DFT results

rev-vdW-DF2 gives the band of the O-H stretch of weakly hydrogen-bonded OH bonded to Si (3 modes per cell) at the reacting site before the step O-HfBr3* + H2O → O-HfBr2(OH)* + HBr (earlier: HfBr4 binds at O-H and loses Br as HBr) on α-cristobalite SiO2(101) with 4.9 single silanols per nm² (1.6 nm² cell) an average length of the bonds undergoing the stretching vibration of 0.975 angstrom.